Calculated properties

DD-PBE0 on r2SCAN+rVV10 geometries gives SrZrO₃ in the perovskite structure with 1 Y and 1 F substituting for Zr and O, respectively, per 8 f.u. (most stable configuration found, fully relaxed cell, P1 symmetry) (remark: not checked against measurements) a theoretical band gap of 5.7 eV.

DD-PBE0 on HSE06 geometries gives substitutional C on the O site paired with substitutional Y on the Al site in corundum (aluminum(III) oxide) (charge +3, spin 1/2, about C1 symmetry, nucleus: Y with 9 O at 2.01 to 3.01 Å and 1 C at 2.31 Å, part of the defect, 2.31 Å from the atom with the most spin) (remark: the isotropic part lacks core polarization) an isotropic ⁸⁹Y hyperfine coupling a of -13.5 MHz and an axial ⁸⁹Y hyperfine coupling b (A∥ = a + 2b) of -2.70 MHz.

DFT (r2SCAN) predicts that a Ga atom (bonded to 4 O; 3.70 Å from the defect) at an O vacancy holding one H (charge +1; as H on metal; the missing O was bonded to 3 Ga; nearest metals Ga at 1.7 Å, Ga at 1.9 Å, Ga at 2.2 Å, In at 3.2 Å and Ga at 3.7 Å) in amorphous ternary oxide containing indium and gallium in a mole ratio of 1 to 2 (remark: not checked against measurements; a learned potential made the glass; includes a lasting rearrangement of the glass; without the cell's charged background, about 0.2 eV higher per unit of positive charge; with the core hole its sign may differ) has an initial-state Ga 1s binding-energy shift (relative to its element's mean in the defect-free film) of 0.47 eV and an initial-state Ga 1s binding-energy shift (relative to the same atom without the defect) of 0.08 eV.

HSE06 ΔSCF on r2SCAN+rVV10 geometries gives a surface O atom (bonded to H and Ga, and to Ti of the adsorbate; 0.4 Å below the adsorbate-free surface's top heavy atom; one of 2 alike) beside the adsorbed product of the step O-H* + TiCl4 → O-TiCl3* + HCl on OH-terminated β-Ga₂O₃(010) with 5.8 terminal and 5.8 bridging hydroxyls per nm² (surface concentration Γ = 0.73 nm⁻²) (remark: its lab check passed, but had no case like this; the product may have lower forms) a core-level O 1s binding energy (from the vacuum level of the adsorbate-free surface, calibrated to one measured line) of 537.40 eV and a core-level O 1s binding-energy shift (relative to the substrate's own line) of 1.64 eV.

r2SCAN on r2SCAN+rVV10 geometries predicts that a surface Hf atom (bonded to 6 O, and to O of the adsorbate; 1.9 Å below the adsorbate-free surface's top heavy atom; one of 2 alike) beside the adsorbed product of the step W(CO)6 → W(CO)5* + CO on (1̄11)-oriented monoclinic HfO₂ after surface hydroxylation (2.3 × 10¹⁴ terminal and 2.3 × 10¹⁴ bridging OH groups/cm²) (surface concentration Γ = 0.76 nm⁻²) (remark: the product may have lower forms) has a Bader charge of Hf (ground state) of 2.65 e, a Bader charge of Hf (with the core hole, counting its charge) of 2.78 e and a range of the initial-state Hf 4f7/2 shifts over the like atoms (highest less lowest) of 0.09 eV.

HSE06 (relaxed in HSE06) + transition-state theory with r2SCAN prefactors gives interstitial H in non-crystalline In-Zn oxide of metal ratio In:Zn = 1:5 (model 1 (150 atoms/cell)) (remark: a learned potential made the glass; the activation energy is too high, to judge by measurements) a log10 of the diffusivity's Arrhenius prefactor in cm²/s (charge +1, 100 to 400 °C) of -0.7.

DD-RSH-CAM predicts that Ag on Si's site in Si2CN4 (Aea2) has a zero phonon line (hole capture at charge -3) of 4.35 eV, a relaxation energy (hole capture at charge -3) of 0.82 eV, a mean phonon energy (hole capture at charge -3) of 94 meV, a lower bound on the Huang Rhys factor (hole capture at charge -3) of 8.7, a classical barrier to nonradiative capture (hole capture at charge -3) of 3.81 eV and an emission peak if radiative (hole capture at charge -3) of 3.53 eV.

rev-vdW-DF2 gives an ordered monolayer of the amine C4H11N (R-NH2 → RNH2*, R = butyl) on adsorbate-free MgO(100) (4.55 molecules/nm², 2 per cell) (remark: this kind of calculation missed its lab check) a monolayer thickness (from the uncoated surface's top atom to the molecules', not counting H) of 6.2 Å.

rev-vdW-DF2 gives Rh(CH3C(O)CHC(CH2)O)(acac)2 adsorbed on Rh(100) (acac: acetylacetonate) a net Bader charge on the adsorbate of -1.36 e, a work function change on adsorption (one adsorbate per 1.82 nm²) of -1.02 eV and a highest harmonic wavenumber of the adsorbate of 3081 cm-1.

rev-vdW-DF2 gives the reaction MoCp(CO)2(NO)* → MoCp(CO)(NO)* + CO* on Mo(321) precovered with 10.8 H per nm² (1.67 nm² cell) (remark: this method missed its lab check on clean surfaces' barriers) an energy of the transition state relative to the gas-phase reactant of -4.35 eV and an energy of the transition state less that on the clean surface, both relative to the gas of 1.47 eV.

HSE06 on r2SCAN geometries gives an In atom (bonded to 6 O; 3.71 Å from the defect) at interstitial H (charge +1; as a hydroxyl; nearest metals Ga at 2.5 Å, In at 2.7 Å, Ga at 2.9 Å, In at 3.1 Å and Zn at 3.1 Å) in a-InGaZnO₄ cooled at a rate of 3 × 10¹² K/s (remark: such values missed their lab check, which had only other elements; a learned potential made the glass) a quadrupole coupling C_Q of ¹¹⁵In of -188 MHz.

optB88-vdW//rev-vdW-DF2 predicts that the reaction SiHCl3* → SiHCl2* + Cl* on Ru/Si-terminated CsCl-type RuSi(110) precovered with 6.2 CO per nm² (0.97 nm² cell) (remark: not checked against measurements; the surface itself rearranges) has a reaction energy (each species adsorbed separately) of -0.56 eV.

DFT (r2SCAN) predicts that substitutional F on the Te site paired with the Cd vacancy in CdTe (cadmium(II) telluride) (charge -1, Cs symmetry, local vibrational mode: the 2nd highest of 2) has a share of the mode's kinetic energy (on the defect's F) of 0.62, a share of the mode's kinetic energy (on a Cd 2.21 Å from the defect's F, the higher in share of 2 such) of 0.18, a share of the mode's kinetic energy (on a Cd 2.21 Å from the defect's F, the lower in share of 2 such) of 0.18 and an angle of the motion from a ⟨100⟩ direction (for the defect's F) of 12 degrees.

rev-vdW-DF2 predicts that solid Cr(C13H15)2 (C13H15 has SMILES CC(C)(C)[c-]1ccc2ccccc21) (crystalline molecular solid, P21/c symmetry, primitive-cell Z = 2) (remark: this method missed its lab check on differences between like compounds; melting and decomposition are ignored; this method overstates metal-organics' vapor pressures, on average over tenfold; this functional's sublimation energies depend on the pseudopotentials) has a log10 of the vapor pressure in Pa (25 °C) of -6.8, a log10 of the vapor pressure in Pa (150 °C) of 0.4, a log10 of the vapor pressure in Pa (200 °C) of 2.2, a log10 of the vapor pressure in Pa (250 °C) of 3.7 and a sublimation temperature at a vapor pressure of 1 Torr of 470 K.

PBE0-D3(BJ) on r2SCAN+rVV10 geometries predicts that the reaction Se-Se + H2O → Se-OH + H-Se of one molecule with one Se-Se bond in As₂Se₃ with an amorphous structure (at the bond with the most stable TS found) (remark: barely checked against measurements; a learned potential made the glass; probably about 0.2 eV too low, to judge by coupled cluster on molecules) has an activation barrier (from the molecule's lowest state beside the bond) of 1.40 eV.

RPBE ΔSCF on r2SCAN+rVV10 geometries predicts that an O atom (bonded to Si and Ti of the surface) of reacted SOCl2 (split into S (on Si and Ti), O (on Si and Ti) and 2 × Cl (on Ti)) on bare (001) surface of C54-TiSi₂ (surface concentration Γ = 0.64 nm⁻²) (remark: its lab check passed, but had no case like this; the thin slab distorts; the surface is metastable, as it has a lower form; other products may be lower) has a core-level O 1s binding energy (from the Fermi level, calibrated to one measured line) of 529.77 eV.

LAK with a full core hole on r2SCAN geometries gives an O atom (neighbours Ga at 1.98 Å (which has 4 O), In at 2.15 Å (5 O), In at 2.22 Å (5 O), In at 2.27 Å (5 O); 2.7 Å from the defect) at an O vacancy (charge 0; the missing O was bonded to 4 In; nearest metals In at 1.5 Å, In at 2.2 Å, In at 2.2 Å, In at 2.5 Å and In at 3.7 Å) in amorphous ternary oxide containing indium and gallium in a mole ratio of 3 to 1 (1 eV smearing, energy calibration from the experimental ZnO peak position) (remark: not checked against measurements; a learned potential made the glass) a peak cross-section of the O K-edge absorption (1st of 2 peaks) of 0.80 Mb and a peak cross-section of the O K-edge absorption (2nd of 2 peaks) of 0.88 Mb.

r2SCAN+rVV10 predicts that interstitial Zr inside the layer in free-standing monolayer ZrNCl (β) (remark: the same atoms are lower as another defect; such values missed their lab check) has a transition level above valence band (+1/0) of 1.64 eV, a transition level below conduction band (+1/0) of 0.55 eV and a transition level relative to the vacuum level (+1/0) of -5.31 eV.

r2SCAN+rVV10 gives the clean Al(100) surface after uptake of 3.1 Br atoms/nm² (cell area 1.27 nm²) (remark: a rebuilt layer, which a real surface needn't reach) a mean Bader charge before the modification (lifted surface Al bonded to 1 Br of the added atoms) of 0.00 e, a mean length of the intact back bonds to Al before the modification (lifted surface Al bonded to 1 Br of the added atoms) of 2.821 Å and a mean length of the intact back bonds to Al after the modification (lifted surface Al bonded to 1 Br of the added atoms) of 2.656 Å.

rev-vdW-DF2 on r2SCAN+rVV10 geometries predicts that one NH3 molecule in GeO₂ with an amorphous structure (at one cell's bottleneck, in a ring of 7 Ge and 7 O atoms, centred 1.79 Å from the nearest atom of the undisturbed glass, closest contact H to O 1.69 Å) (remark: not checked against measurements; a learned potential made the glass; a lower path may be missing) has a barrier to permeation (highest point of the easiest path through the glass, relative to the free gas) of 0.35 eV and a barrier to diffusion (highest point of the easiest path through the glass, relative to the lowest site) of 1.49 eV.

DFT (r2SCAN) predicts that the 12 In atoms in amorphous In-Ga-Zn oxide (In:Ga:Zn = 1:1:4) (defect-free, quenched sample 5) (remark: such values missed their lab check, which had only other elements; a learned potential made the glass) has a mean size of the quadrupole coupling C_Q of ¹¹⁵In (over all) of 172 MHz, a mean size of the quadrupole coupling C_Q of ¹¹⁵In (over the 8 bonded to 5 O) of 176 MHz and a mean size of the quadrupole coupling C_Q of ¹¹⁵In (over the 3 bonded to 6 O) of 159 MHz.

binary-encounter-Bethe (BEB) theory on G0W0 levels//ωB97X-D3(BJ) gives gaseous Mn(OH)(CO)3 (name: tricarbonyl(hydroxo)manganese) (remark: not checked against measurements) an electron-impact ionization rate coefficient (Maxwellian electrons, kT = 2 eV) of 3.5e-16 m³/s, an electron-impact ionization rate coefficient (Maxwellian electrons, kT = 3 eV) of 2.5e-15 m³/s, an electron-impact ionization rate coefficient (Maxwellian electrons, kT = 5 eV) of 1.6e-14 m³/s and an electron-impact ionization rate coefficient (Maxwellian electrons, kT = 10 eV) of 8.6e-14 m³/s.

DD-RSH-CAM predicts that substitutional Au on the Li site in ferroelectric lithium metatantalate (R3c, no. 161) (remark: a further charge may be stable) has a highest stable charge of 4 e and a lowest stable charge of 0.00 e.

LC-ωPBE-D3(BJ)/SMD//B3LYP-D4 with no outer waters predicts that the aqueous conversion of [Ti(C2H4NO2)(OH)(H2O)3]²⁺ (distorted octahedral, singlet, ligand bound by 1 O on N and 1 carbonyl O, protonated at amide N) to [Ti(C2H4NO2)(OH)(H2O)4]²⁺ (pentagonal bipyramidal, singlet, ligand bound by 1 O on N and 1 carbonyl O, protonated at amide N) (balanced by liquid water; ligand, in any protonation state: acetohydroxamate) (remark: not checked against measurements) has a standard Gibbs energy change at 25 °C of 13.3 kJ/mol.